First-principles data

| compound | symmetry | system | theory | remark | result |
|---|---|---|---|---|---|
| (110) TaAgS$_3$ surface | #63 | 6.6 Å thick film | PET-OMat-S (machine-learned potential) | - | γ$_{surf}$ 0.62 J m-2 |
| (110) CuIrBeLi surface | #216 | 7.8 Å thick film | PBEsol | - | mean density of states in a window of roughly ±0.2 eV centred on E$_F$ 0.294 states/eV per atom |
| Ba2CaWO6 | I4/m | neutral O vacancy (6-fold site), 30-atom cell | PBEsol | - | maximum host-atom displacement 0.111 Å |
| ordered InSe$_{0.75}$S$_{0.25}$ | #6 | two-dimensional crystal, 2-layer stack | PBEsol+D3(BJ) | doubtful | CBM depth below vacuum 4.55 eV |
| ordered Ba$_{0.5}$Sr$_{0.5}$Hf$_{0.5}$Ti$_{0.5}$O$_3$ | #47 | - | HSE06 | doubtful: it includes the strain energy of another functional's geometry | mixing energy relative to BaSrTi$_2$O$_6$ and BaSrHf$_2$O$_6$ in the P4/mmm structure 11.94 meV per atom |
| Hf2IrPtSi2 | Pmc21 | Au substituting for Pt, 1 in 4 | PBEsol | - | mean density of states in a window of roughly ±0.4 eV centred on E$_F$ 0.424 states/eV per atom |
| ordered Si$_{0.5}$Ge$_{0.5}$ | #15 | - | AM05 | - | mean density of states in a window of roughly ±0.4 eV centred on E$_F$ 0.181 states/eV per atom |
| GaAlAs2 | Cm | neutral As vacancy (site 6 of 6), 36-atom cell | r2SCAN | - | mean outward NN displacement Δr around the defect -0.127 Å; maximum host-atom displacement 0.420 Å |